{"formula": "La2Rh2Pd", "sg": "P4/mbm, tetragonal", "case": "(101)-oriented surface, 3.4-Å-thick slab", "xc": "optB88-vdW", "theoretical band gap [eV]": 0.0}
{"formula": "aluminium sulphide", "sg": "C2/m, monoclinic", "case": "(100)-oriented surface, 14.9-Å-thick slab", "xc": "DFT (PBEsol)", "theoretical band gap [eV]": 1.7, "lab value": "bulk Al2S3 (α, P61): band gap = 4.1 eV (300 K)"}
{"formula": "InGa2AsSb2", "sg": "Imm2, orthorhombic", "case": "(100)-oriented surface, 8.6-Å-thick slab", "xc": "HSE06 hybrid DFT", "theoretical band gap [eV]": 1.4}
{"formula": "PdNi2InSb", "sg": "P3m1, trigonal", "case": "(11-20)-oriented surface, 8.4-Å-thick slab", "xc": "HSE06 hybrid DFT", "theoretical band gap [eV]": 0.0}
{"formula": "tellurium", "sg": "P3121, trigonal", "case": "(0001)-oriented surface, 4.0-Å-thick slab", "xc": "HSE06 hybrid DFT", "theoretical band gap [eV]": 0.0, "lab value": "bulk Te (P3121): band gap = 0.33 eV"}
{"formula": "Pt3Al2", "sg": "P63/mmc, hexagonal", "xc": "vdW-DF2", "theoretical band gap [eV]": 0.0}
{"formula": "ordered MoSi0.5Ge1.5", "sg": "Cm, monoclinic", "case": "(010)-oriented surface, 9.8-Å-thick slab", "xc": "HSE06 hybrid DFT", "theoretical band gap [eV]": 0.0}
{"formula": "ThCr2Si2-type TbFe2Ge2", "xc": "BEEF-vdW", "theoretical band gap [eV]": 0.0}
{"formula": "Ni5As", "sg": "C2/m, monoclinic", "xc": "HSE06 hybrid DFT", "theoretical band gap [eV]": 0.0}
{"formula": "BaSiSe3", "sg": "C2/m, monoclinic", "case": "(001)-oriented surface, 10.7-Å-thick slab", "xc": "vdW-DF3-opt1", "theoretical band gap [eV]": 2.3}
{"formula": "MnAsSe4", "sg": "C2/m", "xc": "HSE06 hybrid DFT", "theoretical band gap [eV]": 0.0}
{"formula": "AgAu3Hg4S4", "sg": "P-1", "xc": "r2SCAN meta-GGA", "theoretical band gap [eV]": 0.9}
{"formula": "Au6Ag5Sn", "case": "(010) film, about 9 Å thick ({11-20} on the underlying hexagonal axes), with Cu for the outermost Ag", "xc": "DFT-LDA", "theoretical band gap [eV]": 0.0}
{"formula": "MnCo3Ni4Al8", "sg": "I4/mmm, tetragonal", "xc": "r2SCAN meta-GGA", "theoretical band gap [eV]": 0.0}
{"formula": "ordered Mg0.2Zn0.8Zr", "sg": "P4/mmm, tetragonal", "xc": "DFT-LDA", "theoretical band gap [eV]": 0.0}
{"formula": "Ca5N2SeS", "sg": "Cm, monoclinic", "xc": "vdW-DF2", "theoretical band gap [eV]": 1.5}